DFT results

At the DFT-PBE level, CaGe (Cmcm, no. 63) shows a DOS near EF (about ±0.2 eV) of 0.435 states/eV per atom and an average vF of 4.240 10⁵ m/s. According to DFT-r2SCAN, Bi4PbTe7 (P-3m1, no. 164) has a computed direct band gap of 0.550 eV. As measured, Bi4PbTe7 (P-3m1) has a band gap of 0.2 eV. According to DFT-r2SCAN, C15 ZrV2 (Fd-3m) (+2.4% biaxial strain in the (001) plane, other dimensions held) (remark: without LO-TO splitting) has a highest-frequency Γ mode without LO–TO splitting of 186 cm⁻¹. At the DFT (LDA) level, Mo2Se3Te5W2 (Pm, no. 6) (+1.5% biaxial strain in the (001) plane) shows a DOS near EF (about ±0.4 eV) of 0.328 states/eV per atom. According to DFT-PBEsol, Al6TaTi (Cmmm, no. 65) (-3% biaxial strain in the (001) plane) has a DOS near EF (about ±0.2 eV) of 0.304 states/eV per atom, a ΔE vs. the undeformed cell of 31.43 meV/atom and an avg. in-plane stress (+ = tension) of -11.34 GPa. According to HSE06@PBE, KMgSb (P4/nmm) (-3% biaxial strain in the (001) plane) has a computed direct band gap of 1.840 eV. At the rev-vdW-DF2 level, HfS2 (P-3m1) (on the lattice of HfSe2) shows a computed direct band gap of 1.901 eV. According to PBE+U, MgMnSe2 (Cm, no. 8) (on the lattice of MgMnS2) has a magnetization M of 1.25 μB/atom. According to GW (G0W0@PBE), CO8Si3 (C2, no. 5) has a computed energy band gap of 8.93 eV. According to PET-OMAD-S (machine-learned potential), C2N2Ta3V (P3m1, no. 156) (remark: without LO-TO splitting) has a highest-frequency Γ mode without LO–TO splitting of 675 cm⁻¹. At the DFT-PBEsol level, GaInP2 (P3m1, no. 156) shows an elastic stiffness constant C33 of 158.9 GPa, an elastic stiffness constant C44 of 32.53 GPa, a Poisson's ratio νH in the Hill approximation of 0.271, a calculated Vickers hardness (empirical relation) of 5.947 GPa, a polycrystalline P-wave velocity of 5.274 km/s and a S-wave velocity of the polycrystalline material of 2.955 km/s. According to MACE-MPA-0 (machine-learned potential), N8Si5Ti (R-3m, no. 166) has a lowest zone-center optical phonon frequency (negative if imaginary) of 122.5 cm⁻¹. At the DFT-PBEsol level, AsInPt5 (P4/mmm, no. 123) shows a computed energy band gap of 0.00 eV. At the DFT-PBE level, C2HfN2Zr3 (Cm, no. 8) (-0.75% biaxial strain in the (100) plane) shows a maximum first-shell bond length around zirconium of 2.347 Å and an εzz (z normal to the (100) plane) of 0.451 %. According to PET-OMAD-S (machine-learned potential), GeBiSbSe4 (I-4m2) (at 4 GPa) has a volume per atom of 24.3 Å³/atom. At the SCAN level, Zr2SnMoS8 (P2/m) shows a DOS near EF (about ±0.4 eV) of 0.247 states/eV per atom. According to DFT-PBE, β′-CuZn has a bulk modulus K of 115 GPa. Experimentally, it has a bulk modulus of 116.1 GPa (298 K, adiabatic, from single-crystal elastic constants, ultrasonic). At the MACE-MPA-0 (machine-learned potential) level, CoMn2NiSb2 (R3m, no. 160) (-0.8% biaxial strain in the (11-20) plane) shows a ΔE vs. the undeformed cell of 1.500 meV/atom and an avg. in-plane stress (+ = tension) of -1.796 GPa. According to DFT-PBE, Hf2ZrSiO8 (Cm) (on the lattice of Hf2ZrTiO8) has a mean nearest-neighbour distance of 1.910 Å and a ⟨d⟩ from the Si site to its 8 NNs of 2.180 Å. At the DFT-HSE06 level, O6PbSrTi2 (P4/mmm, no. 123) (-3% biaxial strain in the (001) plane, other dimensions held) shows a computed energy band gap of 3.07 eV. Experimentally, Pb0.5Sr0.5TiO3 (alloy) has an optical gap of 3.55 eV (film). At the DFT-PBE level, Cd2SeTe (R-3m, no. 166) shows a DOS near EF (about ±0.2 eV) of 0.294 states/eV per atom and an average vF of 4.292 10⁵ m/s. At the DFT-PBEsol level, AgCo (R-3m, no. 166) shows a formation energy of 0.48 eV/atom. At the SevenNet-0 (machine-learned potential) level, CoRh (P-3m1, no. 164) (+0.5% uniaxial strain along [11-20]) shows a volume per atom of 12.8 Å³/atom. According to DFT-PBEsol, Cu2NiSn (Amm2, no. 38) (+1% biaxial strain in the (001) plane) has a maximum first-shell bond length around tin of 2.744 Å and an εzz (z normal to the (001) plane) of -1.092 %.